Relaxed structures from a DFT study of In on P's site near the interface of Al2O3 on In-terminated InP(001)

They can include metastable forms and reference structures, such as a clean host or a free molecule. Learned potentials proposed many of the starting structures, and made any amorphous part.

A periodic cell (Al58H2In57O98P47, charge +4), relaxed in r2SCAN:
262
Lattice="11.8136 0 0 0 11.8136 0 0.3338 0.4991 31.6408" pbc="T T T"
In 6.377 5.499 0.001
O 7.379 10.591 0.139
In 11.594 6.221 0.345
In 0.222 11.506 0.301
In 5.7 0.015 0.393
In 2.939 2.527 0.412
In 8.581 9.062 0.781
In 2.985 9.012 0.966
P 4.431 4.409 1.39
In 10.351 3.602 1.543
O 9.952 5.664 1.487
P 7.469 1.6 1.584
P 7.15 7.277 1.725
P 1.414 1.281 1.927
P 1.448 7.306 1.854
P 10.45 10.312 1.855
P 4.541 10.457 2.155
In 5.942 3.105 3.084
In 8.903 0.059 3.179
In 3.057 5.761 3.164
In 8.844 6.176 3.244
In 5.926 8.791 3.442
In 0.067 8.889 3.424
In 2.988 0.055 3.531
In 0.122 2.641 3.634
P 7.499 4.462 4.601
P 4.584 1.62 4.702
P 1.553 4.401 4.715
P 4.402 7.274 4.74
P 7.486 10.355 4.693
P 10.39 7.411 4.797
P 10.279 1.329 4.912
P 1.535 10.325 4.88
In 8.867 2.997 6.249
In 0.076 5.898 6.245
In 6.015 5.885 6.198
In 6 11.857 6.196
In 3.077 2.995 6.269
In 3.025 8.816 6.302
In 8.93 8.93 6.276
In 11.859 11.757 6.395
P 1.561 1.523 7.688
P 7.425 1.512 7.707
P 10.389 4.448 7.676
P 4.529 4.481 7.703
P 1.52 7.378 7.723
P 7.43 7.424 7.659
P 4.512 10.377 7.651
P 10.37 10.325 7.808
In 5.976 3.002 9.211
In 11.889 2.998 9.19
In 3.046 5.947 9.198
In 8.937 5.974 9.159
In 5.976 8.918 9.175
In 11.879 8.856 9.246
In 3.042 11.855 9.177
In 8.916 11.882 9.227
P 4.489 1.539 10.647
P 1.529 4.512 10.635
P 7.465 4.513 10.621
P 4.515 7.435 10.639
P 1.534 10.401 10.625
P 7.437 10.392 10.65
P 10.418 1.537 10.656
P 10.391 7.404 10.684
In 3.012 3.05 12.1
In 8.959 3.067 12.105
In 6.029 5.998 12.141
In 3.004 8.912 12.076
In 8.918 8.92 12.132
In 6.011 11.923 12.13
In 11.893 5.965 12.183
In 11.888 11.867 12.156
P 4.494 10.396 13.479
P 1.524 1.616 13.566
P 7.486 1.629 13.57
P 4.52 4.513 13.555
P 10.414 4.492 13.642
P 1.534 7.507 13.616
P 10.359 10.41 13.6
P 7.495 7.453 13.652
In 3.062 11.918 14.895
In 3.087 6.032 15.002
In 6.017 9.057 15.001
In 11.843 3.001 15.148
In 5.978 3.062 15.07
In 11.785 8.915 15.107
In 8.956 11.985 15.071
In 8.965 5.95 15.155
P 1.424 10.637 16.345
P 4.653 1.357 16.438
P 1.651 4.522 16.45
P 4.595 7.515 16.473
P 7.314 10.671 16.474
P 7.436 4.489 16.634
P 10.444 1.497 16.68
P 10.488 7.343 16.718
In 2.942 9.045 17.514
In 8.864 9.055 17.59
In 3.083 2.823 17.651
In 6.36 6.388 17.934
In 8.877 2.91 18.115
In 0.45 0.325 18.207
In 0.551 6.009 18.162
In 6.027 0.311 18.445
O 1.451 7.838 18.366
O 7.287 8.081 18.615
O 1.479 2.047 18.799
O 7.727 1.404 19.144
O 4.425 3.325 19.153
H 9.663 3.965 19.242
O 2.503 10.146 19.296
O 8.533 10.264 19.372
O 3.393 6.03 19.632
O 4.254 0.703 19.767
Al 1.124 8.799 19.786
O 5.519 10.239 19.754
O 0.648 4.714 19.864
Al 7.047 9.319 19.866
O 11.255 9.385 19.904
Al 4.587 4.844 19.963
O 6.083 5.819 19.967
O 11.505 11.82 20.113
Al 1.074 3.016 20.204
Al 10.015 10.739 20.281
Al 3.841 10.859 20.259
Al 4.323 2.267 20.725
O 11.869 7.206 20.75
Al 7.914 1.505 20.936
O 11.386 2.561 21.032
O 6.201 2.245 21.129
Al 3.098 6.874 21.083
O 2.324 8.407 21.082
O 2.54 3.031 21.212
O 9.484 0.566 21.316
Al 0.453 5.652 21.338
O 7.112 8.312 21.382
Al 6.178 6.77 21.491
Al 10.896 8.494 21.523
O 4.721 4.098 21.585
Al 11.34 0.859 21.715
O 8.485 3.167 21.675
O 9.529 9.722 21.668
O 3.124 10.773 21.971
Al 10.215 3.392 22.101
Al 6.655 3.771 22.081
O 2.117 5.746 22.117
O 4.529 7 22.12
O 7.271 12.077 22.183
O 10.905 5.041 22.331
O 4.212 1.305 22.37
O 6.915 5.535 22.546
O 1.166 1.02 22.563
Al 3.042 4.16 22.563
O 0.328 9.257 22.617
Al 2.15 9.363 22.562
O 9.797 7.524 22.651
Al 8.394 8.703 22.652
Al 5.9 1.208 22.783
Al 2.792 0.437 22.996
Al 8.916 11.647 22.992
O 10.795 11.651 23.239
O 10.877 2.562 23.526
O 6.472 2.814 23.568
Al 10.246 6.132 23.6
O 1.563 3.858 23.772
O 2.845 8.228 23.773
Al 0.922 2.201 23.909
O 4.076 4.869 23.865
Al 3.751 6.673 23.858
O 8.462 10.12 23.855
Al 11.776 10.403 23.921
O 7.541 7.829 24.061
O 8.769 1.199 24.241
Al 7.279 6.098 24.198
O 1.77 10.48 24.239
O 8.948 5.303 24.464
O 6.047 0.593 24.599
O 2.724 1.369 24.55
O 11.662 6.493 24.637
Al 7.257 1.877 24.796
Al 1.136 5.223 24.862
O 5.209 6.902 24.856
Al 10.229 1.819 25.107
Al 2.365 9.107 25.223
Al 8.175 9.093 25.234
O 10.985 9.697 25.347
O 12.002 1.604 25.41
Al 4.988 4.861 25.375
O 2.545 6.099 25.411
O 6.764 4.942 25.451
O 6.328 9.715 25.712
O 9.424 7.728 25.779
Al 8.463 4.244 25.905
Al 11.369 7.914 25.879
Al 5.343 8.27 25.947
Al 3.661 1.637 26.007
Al 5.978 11.425 26.044
O 4.576 3.215 26.138
O 10.138 3.438 26.116
O 7.753 2.61 26.291
O 3.716 8.896 26.336
O 1.237 8.477 26.412
O 0.967 4.479 26.494
O 9.725 0.61 26.617
Al 10.308 10.663 26.765
O 4.515 12.069 26.795
Al 0.789 1.15 26.937
O 8.606 9.885 26.853
O 4.428 5.601 27.048
Al 2.537 5.319 27.139
Al 9.345 6.744 27.208
O 6.476 7.634 27.243
O 0.293 11.344 27.16
O 2.381 1.693 27.294
Al 11.415 3.725 27.306
O 11.092 6.769 27.334
O 6.859 12.168 27.434
O 8.636 5.179 27.468
Al 8.336 1.34 27.609
Al 4.738 3.884 27.849
Al 2.652 8.274 27.759
Al 7.62 8.86 27.922
O 11.614 2.108 28.118
O 1.91 6.647 28.238
O 10.906 9.522 28.215
O 3.014 4.034 28.342
Al 5.46 6.518 28.308
Al 5.309 0.688 28.537
O 6.09 4.826 28.606
O 8.807 7.698 28.58
O 4.244 7.891 28.599
Al 0.525 10.442 28.611
O 4.825 2.377 28.727
Al 12.06 6.335 28.703
O 8.305 2.765 28.831
Al 7.771 4.45 28.849
O 2.095 9.681 28.832
Al 2.998 2.211 28.907
O 11.657 4.6 28.908
O 6.755 9.705 29.178
O 9.096 12.207 29.202
Al 10.743 1.076 29.328
Al 10.118 8.528 29.417
O 3.6 12.2 29.359
Al 5.37 8.691 29.739
O 11.917 11.676 29.849
O 6.074 7.096 30.01
O 11.365 7.361 30.029
Al 3.061 10.693 29.985
Al 7.853 11.037 30.005
O 6.392 12.21 29.959
O 1.919 2.638 30.319
Al 0.342 3.524 30.276
O 9.236 9.656 30.366
O 10.789 2.335 30.63
O 8.058 4.736 30.593
O 4.335 9.669 30.702
In 8.607 2.638 30.911
O 2.118 10.773 31.459
H 4.64 1.87 31.628
O 12.143 4.664 31.615

A periodic cell (Al58H2In57O98P47, charge +4), relaxed in r2SCAN:
262
Lattice="11.8136 0 0 0 11.8136 0 0.3338 0.4991 31.6408" pbc="T T T"
H 4.237 1.301 0.022
In 6.19 5.557 0.045
In 0.027 6.535 0.016
O 7.295 10.415 0.188
In 0.116 11.445 0.286
In 2.92 2.472 0.396
In 5.684 11.725 0.463
In 9.378 4.926 0.557
In 8.593 8.799 0.647
In 2.959 9.03 0.962
P 4.344 4.364 1.399
P 7.386 1.566 1.53
P 1.236 1.349 1.841
P 7.056 7.226 1.827
P 10.325 10.239 1.789
P 1.444 7.309 1.862
P 4.428 10.485 2.223
In 5.85 3.034 3.069
In 8.798 11.83 3.069
In 3.041 5.761 3.168
In 8.719 5.831 3.214
In 11.746 8.86 3.375
In 2.791 0.086 3.505
In 5.859 8.802 3.453
In 0.086 2.736 3.572
P 10.161 1.429 4.739
P 4.448 1.589 4.68
P 1.49 4.446 4.702
P 7.292 4.379 4.69
P 10.253 7.289 4.665
P 7.421 10.373 4.676
P 4.312 7.305 4.754
P 1.383 10.311 4.846
In 5.882 5.904 6.23
In 11.777 5.919 6.219
In 8.853 8.87 6.189
In 5.905 11.846 6.169
In 2.99 2.992 6.264
In 8.769 2.969 6.255
In 2.906 8.84 6.285
In 11.723 11.823 6.295
P 7.362 7.418 7.641
P 4.425 10.37 7.631
P 1.459 1.513 7.65
P 7.333 1.484 7.701
P 10.309 4.434 7.652
P 4.422 4.472 7.718
P 1.419 7.382 7.702
P 10.278 10.328 7.709
In 8.871 5.969 9.144
In 5.905 2.999 9.204
In 11.812 2.994 9.173
In 2.945 5.955 9.195
In 5.905 8.917 9.154
In 11.793 8.893 9.201
In 8.839 11.849 9.197
In 2.959 11.857 9.151
P 4.416 1.531 10.628
P 10.348 1.514 10.627
P 1.45 4.503 10.629
P 7.405 4.507 10.608
P 4.448 7.429 10.619
P 1.466 10.4 10.605
P 7.37 10.378 10.639
P 10.33 7.417 10.65
In 2.956 3.051 12.09
In 8.908 3.058 12.088
In 5.972 5.999 12.127
In 2.949 8.917 12.061
In 8.863 8.916 12.122
In 5.953 11.924 12.115
In 11.832 11.868 12.142
In 11.83 5.979 12.166
P 4.475 4.506 13.543
P 4.447 10.393 13.469
P 1.477 1.61 13.554
P 7.44 1.622 13.557
P 10.367 4.489 13.625
P 7.449 7.446 13.642
P 1.491 7.503 13.602
P 10.313 10.404 13.589
In 3.026 11.923 14.893
In 3.054 6.035 14.992
In 5.984 9.063 14.992
In 11.813 3.008 15.137
In 5.942 3.061 15.064
In 8.925 5.944 15.15
In 11.752 8.917 15.098
In 8.924 11.989 15.063
P 1.397 10.63 16.342
P 4.637 1.344 16.434
P 1.64 4.508 16.444
P 4.575 7.512 16.462
P 7.297 10.665 16.471
P 7.402 4.484 16.635
P 10.422 1.501 16.67
P 10.467 7.334 16.706
In 2.93 9.045 17.508
In 8.854 9.053 17.585
In 3.096 2.827 17.662
In 6.341 6.397 17.938
In 8.861 2.912 18.115
In 0.445 0.338 18.195
In 0.541 5.998 18.151
O 1.451 7.821 18.361
In 6.035 0.308 18.454
O 7.278 8.085 18.615
O 1.488 2.048 18.798
O 7.739 1.395 19.157
O 4.459 3.315 19.154
H 9.664 3.971 19.228
O 2.526 10.133 19.29
O 8.555 10.254 19.373
O 3.45 6.031 19.63
O 4.273 0.7 19.772
Al 1.136 8.766 19.795
O 5.545 10.243 19.767
O 0.679 4.713 19.861
Al 7.066 9.316 19.879
O 11.277 9.382 19.916
Al 4.631 4.833 19.967
O 6.131 5.806 19.974
O 11.525 11.819 20.104
Al 1.106 3.016 20.212
Al 10.037 10.736 20.285
Al 3.859 10.852 20.258
Al 4.354 2.257 20.738
O 11.906 7.214 20.756
Al 7.941 1.497 20.954
O 11.422 2.556 21.047
O 6.232 2.235 21.15
Al 3.147 6.867 21.086
O 2.36 8.395 21.075
O 2.582 3.029 21.206
O 9.512 0.564 21.32
Al 0.494 5.654 21.335
O 7.149 8.311 21.392
Al 6.227 6.762 21.497
Al 10.924 8.5 21.536
O 4.764 4.089 21.588
Al 11.38 0.848 21.709
O 8.521 3.161 21.686
O 9.555 9.731 21.68
O 3.149 10.77 21.962
Al 10.252 3.39 22.113
Al 6.697 3.769 22.093
O 2.159 5.735 22.11
O 4.576 6.989 22.122
O 7.313 12.089 22.23
O 10.941 5.04 22.319
O 4.243 1.295 22.391
O 1.206 1.024 22.57
Al 3.092 4.155 22.565
O 6.965 5.532 22.559
O 9.825 7.525 22.645
O 0.363 9.255 22.63
Al 2.185 9.356 22.552
Al 8.427 8.711 22.674
Al 5.929 1.21 22.817
Al 2.822 0.416 23.023
Al 8.964 11.641 23.012
O 10.841 11.652 23.224
O 10.91 2.585 23.554
O 6.524 2.815 23.585
Al 10.292 6.135 23.586
O 1.615 3.851 23.762
O 2.901 8.234 23.757
Al 0.956 2.202 23.915
O 4.152 4.854 23.864
Al 3.819 6.674 23.872
O 8.512 10.123 23.878
Al 11.817 10.415 23.932
O 7.586 7.841 24.075
Al 7.332 6.112 24.211
O 1.821 10.498 24.225
O 8.831 1.167 24.307
O 9.011 5.32 24.481
O 2.771 1.357 24.578
O 11.73 6.519 24.578
O 6.079 0.617 24.651
Al 7.313 1.878 24.814
Al 1.192 5.245 24.821
O 5.285 6.914 24.854
Al 10.277 1.846 25.14
Al 2.421 9.118 25.202
O 2.623 6.104 25.35
Al 8.196 9.109 25.267
O 12.038 1.568 25.41
Al 5.077 4.821 25.361
O 11.015 9.724 25.357
O 6.838 4.941 25.458
O 6.363 9.745 25.689
O 9.461 7.759 25.796
Al 11.406 7.934 25.84
Al 8.526 4.268 25.934
Al 3.719 1.632 26.03
Al 5.418 8.286 25.951
O 10.199 3.449 26.137
Al 6.026 11.437 26.097
O 4.66 3.2 26.159
O 7.812 2.629 26.298
O 3.774 8.905 26.308
O 1.28 8.499 26.383
O 1.057 4.486 26.451
O 9.759 0.62 26.773
Al 10.329 10.634 26.828
Al 0.853 1.117 26.934
O 8.62 9.89 26.889
O 4.556 12.07 26.855
O 4.548 5.591 27.021
Al 2.664 5.308 27.052
O 11.169 6.701 27.203
Al 9.427 6.757 27.218
O 0.331 11.321 27.177
O 2.428 1.713 27.303
Al 11.515 3.734 27.287
O 6.567 7.663 27.262
O 8.685 5.201 27.497
O 6.892 12.209 27.495
Al 8.339 1.415 27.636
Al 2.716 8.304 27.724
Al 4.833 3.902 27.872
Al 7.742 8.843 28.029
O 11.698 2.12 28.087
O 2.079 6.634 28.098
O 3.093 4.063 28.304
Al 5.522 6.558 28.303
O 10.877 9.508 28.264
Al 0.418 6.341 28.509
Al 5.325 0.721 28.594
O 8.917 7.641 28.644
O 4.299 7.924 28.571
Al 0.529 10.378 28.612
O 6.149 4.879 28.698
O 4.86 2.413 28.78
O 2.151 9.71 28.803
Al 3.004 2.297 28.913
O 8.266 2.847 28.857
Al 7.854 4.551 28.941
O 11.731 4.644 28.859
O 6.742 9.738 29.159
Al 10.818 1.106 29.278
O 9.089 0.548 29.402
O 3.596 12.268 29.415
Al 10.199 8.433 29.628
O 11.873 7.581 29.69
Al 5.367 8.749 29.728
O 11.934 11.667 29.825
O 6.088 7.163 30.028
Al 3.043 10.741 29.986
O 6.423 12.248 30.025
Al 7.842 11.005 30.056
O 9.184 9.741 30.236
O 1.899 2.821 30.323
Al 12.078 3.647 30.335
O 10.81 2.361 30.588
O 8.168 4.906 30.702
O 4.323 9.712 30.705
In 8.592 2.259 30.825
O 10.103 7.516 31.446
O 11.765 4.936 31.537
O 2.078 10.777 31.458

A periodic cell (Al58H2In57O98P47, charge +3, net moment 1 μB), relaxed in r2SCAN:
262
Lattice="11.8136 0 0 0 11.8136 0 0.3338 0.4991 31.6408" pbc="T T T"
In 11.581 6.515 0.043
H 4.311 1.364 0.078
O 7.376 10.58 0.056
In 0.149 11.481 0.323
In 2.946 2.535 0.412
In 5.74 0.02 0.458
In 8.531 8.959 0.564
In 2.923 8.987 0.962
P 4.405 4.436 1.365
P 7.533 1.683 1.573
In 10.115 3.998 1.628
P 7.114 7.257 1.749
P 1.362 7.269 1.828
P 10.309 10.308 1.8
P 1.359 1.302 1.878
P 4.497 10.44 2.153
In 5.876 3.095 3.052
In 3.004 5.756 3.138
In 8.865 0.065 3.152
In 8.725 6.007 3.248
In 11.757 8.883 3.334
In 5.892 8.772 3.442
In 0.041 2.715 3.502
In 2.906 11.858 3.503
P 4.514 1.6 4.675
P 1.504 4.393 4.692
P 7.341 4.431 4.681
P 4.324 7.286 4.731
P 10.305 7.35 4.722
P 7.437 10.365 4.678
P 1.431 10.304 4.825
P 10.235 1.39 4.853
In 3.017 2.984 6.242
In 8.804 2.988 6.247
In 5.895 5.904 6.228
In 11.833 5.897 6.202
In 8.873 8.901 6.223
In 5.941 11.85 6.173
In 2.937 8.83 6.268
In 11.792 11.782 6.331
P 7.376 7.423 7.649
P 4.446 10.372 7.63
P 1.503 1.512 7.668
P 7.367 1.496 7.703
P 10.339 4.45 7.659
P 4.443 4.462 7.719
P 1.454 7.375 7.703
P 10.318 10.32 7.753
In 8.892 5.974 9.143
In 5.928 2.997 9.203
In 11.838 2.996 9.167
In 2.973 5.95 9.193
In 5.922 8.923 9.156
In 11.825 8.867 9.216
In 2.991 11.854 9.16
In 8.87 11.862 9.201
P 4.443 1.532 10.641
P 10.374 1.524 10.637
P 1.472 4.503 10.635
P 7.427 4.509 10.612
P 4.468 7.43 10.625
P 1.49 10.395 10.613
P 7.392 10.385 10.641
P 10.348 7.409 10.67
In 2.974 3.05 12.094
In 8.926 3.061 12.094
In 5.991 6 12.127
In 2.969 8.914 12.069
In 8.878 8.919 12.126
In 5.976 11.924 12.124
In 11.852 11.865 12.143
In 11.849 5.969 12.176
P 4.492 4.51 13.548
P 4.466 10.392 13.477
P 1.493 1.608 13.56
P 7.46 1.625 13.568
P 10.382 4.486 13.64
P 7.46 7.45 13.648
P 1.504 7.503 13.611
P 10.326 10.408 13.595
In 3.039 11.919 14.898
In 3.07 6.037 14.998
In 5.996 9.063 15.007
In 11.822 2.994 15.147
In 5.955 3.064 15.07
In 11.76 8.918 15.103
In 8.94 11.991 15.077
In 8.932 5.945 15.155
P 1.406 10.629 16.346
P 4.646 1.346 16.437
P 1.652 4.505 16.439
P 4.577 7.519 16.478
P 7.308 10.666 16.482
P 7.411 4.489 16.643
P 10.44 1.489 16.691
P 10.467 7.339 16.712
In 2.923 9.043 17.533
In 8.862 9.059 17.613
In 3.099 2.822 17.667
In 6.347 6.404 17.948
In 8.871 2.909 18.122
In 0.543 5.992 18.137
In 0.471 0.314 18.229
O 1.431 7.824 18.37
In 6.033 0.312 18.463
O 7.28 8.093 18.632
O 1.484 2.054 18.798
O 7.74 1.399 19.155
O 4.456 3.327 19.151
H 9.669 3.985 19.221
O 2.504 10.15 19.294
O 8.543 10.266 19.39
O 3.442 6.044 19.632
O 4.26 0.709 19.763
Al 1.095 8.743 19.818
O 5.531 10.249 19.765
O 0.665 4.727 19.856
Al 7.057 9.326 19.897
O 11.239 9.388 19.924
Al 4.621 4.843 19.97
O 6.121 5.818 19.978
O 11.527 11.821 20.128
Al 1.096 3.026 20.21
Al 10.021 10.759 20.306
Al 3.845 10.862 20.259
Al 4.345 2.264 20.74
O 11.894 7.236 20.766
Al 7.931 1.499 20.957
O 11.408 2.567 21.032
O 6.221 2.235 21.139
Al 3.137 6.874 21.095
O 2.349 8.403 21.076
O 2.574 3.041 21.199
O 9.504 0.575 21.32
Al 0.476 5.666 21.334
O 7.136 8.325 21.407
Al 6.216 6.773 21.507
O 4.753 4.092 21.585
Al 10.898 8.52 21.554
Al 11.369 0.869 21.732
O 8.507 3.166 21.679
O 9.532 9.766 21.712
O 3.142 10.772 21.96
Al 10.239 3.393 22.109
Al 6.682 3.77 22.093
O 2.14 5.739 22.097
O 4.565 6.998 22.127
O 7.294 12.067 22.203
O 10.918 5.048 22.306
O 4.231 1.29 22.381
O 1.204 1.031 22.565
Al 3.077 4.168 22.565
O 6.946 5.537 22.558
O 9.801 7.535 22.633
O 0.352 9.268 22.634
Al 2.177 9.363 22.557
Al 8.407 8.725 22.713
Al 5.916 1.193 22.811
Al 2.812 0.414 23.026
Al 8.952 11.618 23.007
O 10.835 11.655 23.23
O 10.912 2.562 23.528
O 6.498 2.804 23.57
Al 10.267 6.147 23.579
O 1.603 3.856 23.751
O 2.898 8.248 23.76
Al 0.958 2.202 23.919
O 4.143 4.871 23.857
Al 3.818 6.693 23.897
O 8.506 10.123 23.919
Al 11.814 10.425 23.946
O 7.575 7.844 24.091
O 8.812 1.184 24.242
Al 7.296 6.123 24.217
O 1.825 10.511 24.222
O 8.986 5.32 24.455
O 11.722 6.524 24.541
O 6.07 0.605 24.639
O 2.759 1.371 24.569
Al 7.301 1.867 24.79
Al 1.168 5.247 24.812
O 5.286 6.94 24.868
Al 10.26 1.807 25.122
Al 2.428 9.132 25.211
O 2.597 6.11 25.331
Al 8.166 9.11 25.327
O 12.033 1.56 25.402
Al 5.06 4.806 25.358
O 6.815 4.921 25.431
O 11.023 9.732 25.367
O 6.352 9.761 25.663
O 9.474 7.767 25.763
Al 11.4 7.928 25.824
Al 8.518 4.252 25.892
Al 3.69 1.636 26.033
Al 5.436 8.303 25.996
O 4.628 3.197 26.149
O 10.192 3.435 26.098
Al 6.021 11.436 26.103
O 7.807 2.619 26.259
O 3.771 8.911 26.328
O 1.031 4.478 26.436
O 1.274 8.501 26.369
O 9.74 0.608 26.664
Al 10.313 10.631 26.834
O 4.542 12.082 26.843
Al 0.813 1.123 26.944
O 8.624 9.866 26.94
Al 2.642 5.316 27.035
O 4.52 5.592 26.991
O 11.159 6.662 27.15
Al 9.408 6.755 27.18
O 0.309 11.329 27.198
O 2.395 1.71 27.305
Al 11.483 3.727 27.276
O 6.59 7.705 27.299
O 8.663 5.195 27.426
O 6.887 12.224 27.492
Al 8.36 1.411 27.608
Al 2.688 8.292 27.728
Al 4.79 3.917 27.86
O 11.644 2.112 28.091
O 2.038 6.628 28.07
O 3.052 4.07 28.29
Al 5.538 6.575 28.28
Al 7.823 8.922 28.276
O 10.901 9.515 28.3
Al 0.384 6.306 28.478
Al 5.284 0.731 28.573
O 6.118 4.887 28.648
O 8.949 7.542 28.648
O 4.252 7.862 28.581
Al 0.526 10.411 28.645
O 4.814 2.424 28.759
O 8.288 2.859 28.774
O 2.135 9.711 28.812
Al 2.976 2.305 28.913
Al 7.82 4.549 28.857
O 11.723 4.615 28.863
O 6.486 9.878 29.026
O 9.079 0.577 29.303
Al 10.782 1.128 29.327
O 3.57 12.264 29.417
Al 10.172 8.464 29.599
O 11.793 7.458 29.685
Al 5.308 8.749 29.692
O 8.798 9.677 29.823
Al 7.724 11.139 29.898
O 11.904 11.686 29.865
O 6.371 0.557 30.01
O 6.146 7.213 29.999
Al 3.035 10.733 30.002
O 1.902 2.823 30.339
Al 12.085 3.652 30.342
O 10.799 2.392 30.622
O 8.076 4.746 30.624
O 4.269 9.661 30.721
In 8.582 2.545 30.81
O 10.179 8.086 31.383
O 2.066 10.772 31.471
O 11.812 4.864 31.634
In 6.711 6.037 31.603
